Calculated properties

FeCr2InO4Cl4, atomically thin sheet / DFT-PBE (remark: not the ground state; doubtful) / vacuum work function: 6.01 eV
LiSbSe2, sheet / DFT-PBEsol (remark: doubtful) / vacuum work function: 4.59 eV